Simulation summary

Formula & Functional & Remark & Interface separation energy [J/m²] & Effective work of adhesion min(W_sep, 2γ_metal) [J/m²] & Contact angle [°] \\
\hline
Rh (111)/C-terminated tungsten carbide-type WC (0001) interface & r2SCAN+rVV10 & this method failed its lab check & 5.83 & 5.34 & 0 \\